r2SCAN gives RhPt2Zn (Cmmm) (-4.5% biaxial strain in the (001) plane, other dimensions held) a lowest optical phonon frequency at Γ (imaginary shown as negative) of 77.85 cm^-1.
WC predicts that W<sub>2</sub>VTi (#216) has an electronic density of states near the Fermi level (within about 0.2 eV) of 1.293 states/eV per atom and a mean carrier speed at the Fermi energy of 4.493 10⁵ m/s.